At the r2SCAN level, LaGaIrO6 (P-31c) (at 600 K) shows a phonon thermal conductivity in the a direction inside one 100 nm grain of 1.9 W/m·K, a b-axis lattice thermal conductivity of a single 100 nm grain of 1.9 W/m·K and a grain-interior phonon thermal conductivity parallel to c at 100 nm grain size of 1.5 W/m·K.

At the HSE06 + SOC level, InAlSe2 (C2/c) shows an undoped Seebeck coefficient at room temperature of -239 uV/K, an undoped Seebeck coefficient at 600 K of -126 uV/K and an undoped Seebeck coefficient at 900 K of -96 uV/K.

At the r2SCAN+rVV10 level, As$_2$F$_{12}$Mg (No. 2) shows a V/N of 11.7 Å³/atom.

According to r2SCAN+rVV10, AsGa$_4$Sb$_3$ (No. 215) (calculated at 600 K) has a median phonon mean free path for heat conduction of 130 nm, a median speed of heat-carrying phonons of 2.3 km/s and a median lifetime of the phonons responsible for heat conduction of 54 ps.

According to r2SCAN, Mg3Al14O24 (Cm) has a centre wavenumber of the strongest Raman band of 189 cm⁻¹, a percent area of the most intense Raman band of 6, a scattering efficiency of the strongest Raman line of 1.5 ×10⁻⁹ per cm per sr, a Raman scattering efficiency integrated over the whole spectrum of 26 ×10⁻⁹ per cm per sr and an average high-frequency dielectric constant ε$_∞$ of 2.93.

At the r2SCAN+U level, Ag$_2$F$_8$Ni$_3$ (No. 12) (calculated at 300 K) shows a median phonon mean free path for heat conduction of 15 nm, a median speed of heat-carrying phonons of 1.8 km/s and a median lifetime of the phonons responsible for heat conduction of 7.6 ps.

According to r2SCAN+rVV10, Ge$_2$S$_3$Sb (No. 11) (calculated at 600 K) has a frequency at 50% cumulative lattice thermal conductivity of 49 cm⁻¹ and a frequency at 90% cumulative lattice thermal conductivity of 126 cm⁻¹.

According to r2SCAN+U, Co$_2$MgO$_8$P$_2$ (No. 14) (calculated at 600 K) has a 50% thermal conductivity accumulation frequency at 100 nm grain size of 75 cm⁻¹ and a 90% thermal conductivity accumulation frequency at 100 nm grain size of 223 cm⁻¹.